First-principles data

rev-vdW-DF2 predicts that trigonal Sb$_{2}$Ge$_{2}$Te$_{5}$ has a density ρ of 6.291 g cm⁻³, a mean nearest-neighbour (NN) spacing of 3.003 Å, a lattice parameter a of 4.276 Å, a c lattice constant of 17.12 Å and an average distance from the Sb site to its 6 nearest neighbors of 3.103 Å. Experimentally, it has a density of 6.441 g/cm³ (trigonal, X-ray density) and a = 4.22, c = 17.17 Å (HCP). r²SCAN gives ordered Cd$_{0.25}$Zn$_{0.75}$Te (P3m1) a m$_{e}$* of 0.12 m_e. LDA predicts that a two-dimensional crystal of MoTe$_{2}$ (+1.5% in-plane uniaxial strain perpendicular to the shortest lattice vector) has a work function Φ of 4.7 eV. PBE gives NiFeBa$_{4}$O$_{8}$ (Pc) a calculated band gap of 0.0 eV. SevenNet-0 (machine-learned potential) gives Hg$_{4}$Zn$_{4}$CuCo (Cmm2) an average volume per atom of 21 Å³/atom. PBE+U gives MnErKO$_{4}$ (P4/nmm) a lattice parameter a of 3.784 Å and a c lattice constant of 12.78 Å. LDA predicts that Ge$_{5}$C$_{3}$ (P3m1) has an average volume per atom of 15 Å³/atom. PBE gives a two-dimensional crystal of SnTiS$_{4}$ (remark: doubtful) a work function Φ of 6.3 eV. PBEsol predicts that Fe5Ni (Cmmm) has a magnetization M of 2.3 μ_B/atom. r²SCAN predicts that ordered Hf$_{0.5}$Zr$_{0.5}$Si (Pmc2$_{1}$) (strained +2.4% in shear between [001] and [010]) has an electronic density of states near the Fermi level (within about 0.2 eV) of 0.230 states/eV per atom. rev-vdW-DF2 gives NbSe$_{2}$ (P$\bar{3}$m1) (fixed NbS$_{2}$ cell) an elastic constant C$_{13}$ of 57.08 GPa, an elastic constant C$_{33}$ of 153.1 GPa, an elastic constant C$_{44}$ of 54.50 GPa and a ν$_{H}$ of 0.253. vdW-DF-C09 gives LiSbOSe (R3m) an average volume per atom of 17 Å³/atom. PBE predicts that MgS$_{2}$ (R$\bar{3}$m) (initial space group C2/m) has an average volume per atom of 21 Å³/atom. MACE-MPA-0 (machine-learned potential) gives Ag$_{2}$Na (Fd$\bar{3}$m) a formation energy from the elements of -0.1 eV atom⁻¹. r²SCAN predicts that B$_{2}$NAs (P$\bar{6}$m2) (remark: doubtful: it includes the strain energy of another functional's geometry) has a formation energy from the elements of 0.6 eV atom⁻¹. HSE06@PBE gives ZrO$_{2}$ (Pca2$_{1}$) (pressure: 7.5 GPa) a calculated band gap of 6.0 eV. Experiment gives ZrO2 (phase not stated) a band gap of 5.8 eV (gate oxide).